According to PBEsol, rock-salt ScBi (remark: without LO-TO splitting) has a top zone-centre optical mode of 196 cm^-1.